Computed values

At the rev-vdW-DF2//r²SCAN+rVV10 level, the reaction MoCp2H2 → C10H11Mo* + H* (by C-H scission; MoCp2H2 = bis(cyclopentadienyl)dihydridomolybdenum) on bare Mo(110) (1.12 nm² cell) (remark: not checked against measurements) shows a reaction energy with the products still adsorbed, referenced to the separated reactants of -3.37 eV.

At the optB88-vdW//rev-vdW-DF2 level, the reaction PF2* → PF* + F* on Ru(0001) (remark: not checked against measurements) shows an energy change of the surface reaction, each species adsorbed on its own of -0.19 eV.

According to rev-vdW-DF2//r²SCAN+rVV10, the reaction Ru(EtCp)* + H2 → RuH* + EtCpH on methylated amorphous SiO2 (a model of SiOCH), with 2.8 Si-CH3 and 1.4 OH per nm², carrying the product of O-H* + Ru(EtCp)(dmpd) → O-Ru(EtCp)* + Hdmpd (1.45 nm² cell) (remark: not checked against measurements; a structure isn't fully relaxed; one patch of a glass that a learned potential made; the precursor's own reaction is doubtful; the slab may have a lower form) has a reaction energy to the fully separated products, referenced to the separated reactants of 3.86 eV.

At the r²SCAN+rVV10//rev-vdW-DF2 level, the reaction Ta(N(CH3)2)3(NH3)* → Ta(HN(CH3)2)(N(CH3)2)2(NH2)* on N-terminated ε-TaN(10-11) (remark: this method puts whole depositions too far uphill) shows an energy change of the surface reaction, each species adsorbed on its own of -0.31 eV.

At the optB88-vdW//rev-vdW-DF2 level, the reaction TiHCpCl2* + H* → TiCpCl2* + H2* on Al-terminated Al3Ti(110) (remark: this method puts whole depositions too far uphill) shows an energy change of the surface reaction, each species adsorbed on its own of 0.32 eV.

At the ωB97M-V//r²SCAN+rVV10 level, the reaction N-H* + HfCp(NMe2)3 → N-Hf(C5H5)(NMe2)2* + HNMe2 (HfCp(NMe2)3 = (cyclopentadienyl)tris(dimethylamido)hafnium) at a full inhibitor layer of butylamine (bound by BuNH2 → C4H11N*; 1.7 per nm²) on non-crystalline Si3N4 with 4.3 surface NH2 and 4.3 surface NH per square nanometer (cell footprint 1.16 nm²) (remark: not checked against measurements; a spectator ligand has slipped on or left its metal; its edge-sharing tetrahedra may be unusually reactive; one patch of a glass that a learned potential made; the slab has a lower form) shows a reaction energy with the products still adsorbed, referenced to the separated reactants of -0.71 eV.

At the r²SCAN+rVV10 level, the reaction HfCp2Me2 → Hf(C5H5)2Me* + Me* (HfCp2Me2 = bis(cyclopentadienyl)dimethylhafnium) at a full inhibitor layer of acetylacetone (enol) (bound by Hacac → C5H7O2* + ½ H2; 2.7 per nm²) on clean (110) surface of tungsten (cell footprint 1.48 nm²) (remark: not checked against measurements; a product has no bond to the surface, and might desorb; other bonds change too; the inhibitors move aside, over an unknown barrier) shows a reaction energy with the products still adsorbed, referenced to the separated reactants of 0.20 eV.

At the rev-vdW-DF2 level, the reaction MoO2(NH)Cl* → MoO2NCl* + H* on Mo/N-terminated β-Mo2N(001) (remark: this method puts whole depositions too far uphill; the program warned about an electronic state) shows an energy change of the surface reaction, each species adsorbed on its own of 0.33 eV.

According to HSE06-D3(BJ)//r²SCAN+rVV10, the reaction HfCp2Cl2 → Hf(C5H5)2Cl* + Cl* (HfCp2Cl2 = dichlorobis(cyclopentadienyl)hafnium) on hydroxylated monoclinic ZrO2(-111), with 4.5 bridging OH per nm² (1.33 nm² cell) (remark: not checked against measurements) has an annealed-surface reaction energy, separated reactants to adsorbed products of -2.29 eV.

At the rev-vdW-DF2 level, the reaction IrF* → Ir* + F* on Ir(211) precovered with 7.3 CO per nm² (1.09 nm² of surface per periodic cell) (remark: this method puts whole depositions too far uphill; the layer rearranges into a higher form than its reference, and a lower one may exist; the layer rearranges into a lower form than its reference; the layer has a lower arrangement that the search missed) shows an energy change of the surface reaction, each species adsorbed on its own of 0.63 eV.

According to r²SCAN+rVV10//rev-vdW-DF2, the reaction RhCl(CO)2* + AlH3* → AlH3Cl* + Rh(CO)2* on Rh(111) (remark: this method puts whole depositions too far uphill; the slab's lower magnetic state isn't used) has an energy change of the surface reaction, each species adsorbed on its own of -0.93 eV.

According to HSE06-D3(BJ)//r²SCAN+rVV10, the reaction Si2H6(g) → SiH3* + SiH3* (dissociative adsorption; the two halves go to facing atoms of two dimer rows) at whichever two nearby dimer atoms give the lowest path (bare Si and bare Si) on clean 2×1 reconstruction of Si(001), using a four-dimer slab cell (cell cross-section 1.18 nm² parallel to the surface) (remark: not checked against measurements; a state with two lone dangling bonds may have a lower, spin-polarized form; its electronic state is in doubt) has a reaction energy from separated reactants to product of -2.38 eV.

At the r²SCAN+rVV10 level, the reaction O-H* + Hf(MeCp)2Me2 → O-Hf(MeCp)Me2* + MeCpH (Hf(MeCp)2Me2 = dimethylbis(methylcyclopentadienyl)hafnium) at a full inhibitor layer of bis(dimethylamino)dimethylsilane (bound by SiMe2(NMe2)2 + H* → SiC4H12N* + C2H7N; 1.7 per nm²), less one molecule per cell, on a-HfO2 with a surface OH coverage of 6.7 per nm² (cell footprint 1.19 nm²) (remark: not checked against measurements; a surface atom is drawn up, over an unknown barrier; one patch of a glass that a learned potential made) shows a reaction energy with the products still adsorbed, referenced to the separated reactants of -0.06 eV and a reaction energy to the fully separated products, referenced to the separated reactants of 0.78 eV.

At the r²SCAN+rVV10//rev-vdW-DF2 level, CH3C* → CH2C* + H* on the Al-terminated Al3Ta(110) surface (remark: not checked against measurements) shows an energy change of the surface reaction, each species adsorbed on its own of 0.54 eV.

According to r²SCAN+rVV10, the reaction H* + H* → H2(g) (recombinative desorption) at the two atoms of one dimer (Si-H and Si-H) on otherwise clean (2×1)-Si(001) with a lone Ge atom right below the active site (cell cross-section 2.36 nm² parallel to the surface) (remark: not checked against measurements) has a reaction energy with products at infinite separation of 2.08 eV, a ΔE_r to the adsorbed product state, prior to desorption of 2.02 eV and an E_des of the gaseous product of 0.06 eV.

According to RPBE//rev-vdW-DF2, the elementary step CH3CH2OH* + Cl* → CH3CH2O* + HCl* on Co(0001) (remark: not checked against measurements) has an energy change of the surface reaction, each species adsorbed on its own of 1.01 eV.

At the optB88-vdW//rev-vdW-DF2 level, the reaction iPr-amd* → CH3CH(CH2)NC(CH3)NCH(CH3)CH3* + H* on Al-terminated θ-CuAl2(001) (iPr-amd: N,N'-diisopropylacetamidinate) (remark: not checked against measurements) shows an energy change of the surface reaction, each species adsorbed on its own of 0.13 eV.

According to RPBE//rev-vdW-DF2, the reaction HMe-amd* → Me-amd* + H* on Si-terminated CoSi2(111) (HMe-amd: N,N'-dimethylacetamidine, Me-amd: N,N'-dimethylacetamidinate) (remark: not checked against measurements) has an energy change of the surface reaction, each species adsorbed on its own of -0.05 eV.

At the ωB97M-V//r²SCAN+rVV10 level, the reaction CH3* + H* → CH2* + H2(g) (elimination from an adsorbed fragment; the group's H leaves with the other site's H, and its C atom bonds to that site) at an atom of a step's edge and a top atom bonded to it (C-CH3 and Si-H) on stepped 4H-SiC(0001) surface with bilayer steps, H-terminated except at the reaction site (cell cross-section 2.62 nm² parallel to the surface) (remark: not checked against measurements) shows a reaction energy with products at infinite separation of 2.44 eV, a ΔE_r to the adsorbed product state, prior to desorption of 2.39 eV and an E_des of the gaseous product of 0.06 eV.

According to RPBE//rev-vdW-DF2, detachment of C2H5 from surface-bound Cu(C2H5), with both C2H5 and Cu staying adsorbed, on Cu(111) (remark: this method puts whole depositions too far uphill) has an energy change of the surface reaction, each species adsorbed on its own of 0.61 eV.

According to r²SCAN on r²SCAN+rVV10 geometries, the reaction Si-O + HBr → Si-Br + H-O of one molecule with one Si-O bond in non-crystalline Si2N2O (lowest identified by screening such bonds) (remark: the same calculation in r2SCAN+rVV10 missed its lab check on reaction energies; a learned potential made the glass; the attacked bond doesn't fully break) has a ΔE_rxn (vs. free molecule + empty glass, negative = favourable) of 0.27 eV.

According to r²SCAN+rVV10//rev-vdW-DF2, the reaction Ti(NH)I2* → Ti(NH)I* + I* on N/Ti-terminated TiN(100) (remark: this method puts whole depositions too far uphill) has an energy change of the surface reaction, each species adsorbed on its own of 0.69 eV.